{"formula": "Mg2ZnBN3", "sg": "P63/mmc", "xc": "PET-OMAD-S (machine-learned potential)", "formation energy [eV/atom]": -0.77}
{"formula": "Fe2PtPdNi4", "sg": "P4/mmm", "xc": "LDA", "formation energy [eV/atom]": -0.07}
{"formula": "monoclinic SrScAgTe3", "sg": "C2/m, No. 12", "xc": "MACE-MPA-0+D3(BJ) (machine-learned potential)", "formation energy [eV/atom]": -1.08}
{"formula": "orthorhombic Ba2SnAs2", "sg": "Immm, No. 71", "xc": "RPA@r²SCAN", "formation energy [eV/atom]": -0.95}
{"formula": "ZrNbSn2S8", "sg": "Pm", "xc": "rev-vdW-DF2", "formation energy [eV/atom]": -0.91}
{"formula": "Sr7Bi3O2", "sg": "I4/mmm", "xc": "HSE", "formation energy [eV/atom]": -1.57}
{"formula": "monoclinic Ca2NbO3", "sg": "C2/m, No. 12", "xc": "GGA-PBEsol", "remark": "doubtful: it relaxed to a cell whose proportions differ from the given one's by over 8%", "formation energy [eV/atom]": -2.49}
{"formula": "orthorhombic Cu7PtIn", "sg": "Imm2, No. 44", "xc": "LAK", "remark": "doubtful: it includes the strain energy of another functional's geometry", "formation energy [eV/atom]": -0.06}